[HSE06] substitutional B on the C sublattice with added H, close to the interface of SiO2 on 4H-SiC(11-20), distance 2.2 Å from interface 1 into 4H-SiC (remark: one site in one model): total spin magnetisation in charge state -1 = 1 Bohr magnetons, max. Hirshfeld spin per atom (Si, q = -1) = 0.37 Bohr magnetons
[HSE06] V_In near the Al2O3/In0.5Ga0.5As(001) interface (As-terminated In0.5Ga0.5As), in In0.5Ga0.5As, 5.4 Å off interface 2, lower face (001) of In0.5Ga0.5As terminated by As against Al2O3, bonded to 4 As (remark: one site in one model): total spin magnetisation in charge state -3 = 0.00 Bohr magnetons, shortest As-As distance across the vacancy in charge state -3 = 3.39 Å
[HSE06] V_Si near the interface of HfO2-capped SiO2 on Si(110), 4.4 Å into the Si from interface 4, the lower (110) face of Si against SiO2, at a site bonded to 4 Si (remark: one site in one model): total spin magnetisation in charge state +2 = 0.00 Bohr magnetons, shortest Si-Si distance across the vacancy in charge state +2 = 2.89 Å
[HSE06] O vacancy plus F close to the interface between monoclinic-phase HfO2(001) and amorphous SiO2, within monoclinic HfO2, 2.5 Å away from interface no. 1 (remark: one site in one model): total spin magnetisation in charge state +1 = 0.00 Bohr magnetons, F–Hf bond length, the shortest bond of the F atom, in charge state +1 = 2.122 Å, intrinsic atomic orbital (IAO) partial charge of F in charge state +1 = -0.47 e